Calculated properties

Q: What does HSE06 give for Cr on Ga's site in zinc-blende GaP (F-43m) (charge 0, spin 3/2, about C3v symmetry, nucleus: Ga with 4 P at 2.35 to 2.36 Å, 3.81 Å from the atom with the most spin, mean of 3 alike) (remark: the isotropic part lacks core polarization)?
A: The isotropic ⁶⁹Ga hyperfine coupling a is 10.9 MHz and the axial ⁶⁹Ga hyperfine coupling b (A∥ = a + 2b) is 0.23 MHz.